DFT results

Formula, Symmetry, Case, Method, Outward displacement from the bulk site (normal to the vicinal surface) [Å], Mean change in its bond lengths from the bulk [%], Centre of its occupied d states (relative to the Fermi level) [eV], Atomic magnetic moment [μB]
Ni, Fm-3m, "open step along [11-2] on the (111) surface, unreconstructed, one layer high, from the vicinal (354) surface with terraces 9.8 Å wide, for the Ni atom with 11 neighbours within 2.94 Å", GGA-PBEsol, 0.03, -0.2, -2.01, 0.64